According to ωB97M-V//ωB97X-D3(BJ), the gas-phase dissociation Al(nPr)Cl2⁻ → Al(nPr)Cl⁻ + Cl (remark: not checked against measurements) has a dissociation energy at 0 K of 4.30 eV.